Computed values

h-boron nitride, complex formed by Al replacing B and a N-site vacancy, at the experimental lattice parameters, charge state +1 by r2SCAN (remark: such values missed their lab check, which had only other elements) => ΔE_B(B 1s) relative to the perfect crystal (initial state, mean of 2 atoms 1.9 Å from the defect centre) 2.17 eV, ΔE_B(B 1s) relative to the perfect crystal (initial state, mean of 2 atoms 2.7 Å from the defect centre) 0.51 eV, ΔE_B(B 1s) w.r.t. perfect bulk (initial-state approx., 1 atom, 2.9 Å from defect center) 1.39 eV, ΔE_B(B 1s) relative to the perfect crystal (initial state, mean of 2 atoms 3.3 Å from the defect centre) 0.41 eV, ΔE_B(B 1s) w.r.t. perfect bulk (initial-state approx., 1 atom, 3.4 Å from defect center) 1.33 eV